DFT results

Compound	Symmetry	System	Theory	Remark	Result
zinc-blende Si$_{0.5}$Ge$_{0.5}$	F-43m	Co$_{\mathrm{i}}$, ordered alloy, lowest-energy configuration for each charge state	HSE06	the spin is unsure; not checked against measurements	(0/+1) level relative to the valence band maximum 1.03 eV; pressure coefficient of ε(+1/0) − E$_{V}$ -3 meV/GPa; linear pressure coefficient of E$_{CBM}$ − ε(+1/0) -15 meV/GPa
ZrO2	Pca21	N on O's site, on the 4a site with 3 Zr + 1 O neighbours at a mean 2.23 Å	r2SCAN with HSE06 band edges	a charge may not be stable; an unsure finite-size correction; the carriers may be the host's own; the host's gap may be too narrow; this method missed its lab check	(+4/+5) level relative to the valence band maximum 0.28 eV; (+4/+5) level's depth below the conduction band minimum 5.21 eV
Fe on W's site beside an adatom of H in free-standing monolayer 2H-WS2	-	-	rev-vdW-DF2	such values missed their lab check	(-2/-1) level relative to the valence band maximum 3.13 eV; (-2/-1) level's depth below the conduction band minimum -1.27 eV; absolute (-1/-2) transition level (vacuum level = 0) -2.80 eV
alpha-Al2O3	R-3c	Sb on Al's site	DD-RSH-CAM	a charge may not be stable; the host's gap may be too wide	(-1/0) level relative to the valence band maximum 8.06 eV; (-1/0) level's depth below the conduction band minimum 1.92 eV; (-2/-1) level relative to the valence band maximum 8.14 eV; (-2/-1) level's depth below the conduction band minimum 1.84 eV
an adatom of Sn on free-standing monolayer 2H-MoS2	-	-	r2SCAN+rVV10	such values missed their lab check	(+1/+2) level relative to the valence band maximum -0.06 eV; (+1/+2) level's depth below the conduction band minimum 1.83 eV; absolute (+2/+1) transition level (vacuum level = 0) -6.22 eV; (0/+1) level relative to the valence band maximum 1.00 eV; (0/+1) level's depth below the conduction band minimum 0.76 eV; absolute (+1/0) transition level (vacuum level = 0) -5.16 eV
cubic Y2O3	Ia-3	B on O's site	r2SCAN with HSE06 band edges	the carriers may be the host's own; a charge may not be stable; the host's gap may be too narrow	(-2/-1) level relative to the valence band maximum 5.21 eV; (-2/-1) level's depth below the conduction band minimum 0.44 eV
cubic SrTiO3	Pm-3m	interstitial Na	r2SCAN with HSE06 band edges + a hydrogenic model with r2SCAN's band mass	a lower state may be missing; the host's gap is unsure	(0/+1) level relative to the valence band maximum 3.33 eV; (0/+1) level's depth below the conduction band minimum 0.00 eV
interstitial Tl atom in organosilicate glass (SiCOH) with 25% CH$_{2}$ bridges	-	average of the lowest-energy sites of the cells	r2SCAN	not checked against measurements; the glass is a bond-switching model; a charge between them is left out, as it didn't stay on the guest; inside a band	(+1/+3) level relative to the valence band maximum -0.12 eV
zinc selenide (ZnSe)	-	W$_{\mathrm{i}}$	G0W0 from r2SCAN + r2SCAN relaxation energies	a lower state may be missing; spin-orbit coupling matters here, and is left out; less sure for a partly filled d or f shell; the host's gap may be too narrow; not converged with the cell's size; not checked against measurements	(0/+1) level relative to the valence band maximum 2.45 eV
macedonite (lead titanate)	-	Al$_{\mathrm{Pb}}$	HSE06	the host's gap is unsure; not checked against measurements	(0/+1) level relative to the valence band maximum 2.79 eV; (0/+1) level's depth below the conduction band minimum 0.35 eV
rutile magnesium fluoride	P4$_{2}$/mnm	As$_{\mathrm{Mg}}$	DD-RSH-CAM	an unsure finite-size correction; a charge may not be stable; the host's gap may be too wide	(-5/-4) level relative to the valence band maximum 13.07 eV; (-5/-4) level's depth below the conduction band minimum 1.14 eV
oxygen interstitial (O_i) in amorphous In-Ga oxide with In:Ga = 1:1	-	mean across sites	HSE06	a learned potential made the glass; not checked against measurements, and a related check on crystals missed	(-2/0) level relative to the valence band maximum 1.71 eV